Calculated properties

Within SevenNet-0+D3(BJ) (machine-learned potential), Br substituting for S in 2H-SnS2 (space group P-3m1) (1 in 18) is found to have a substitution energy of -0.65 eV.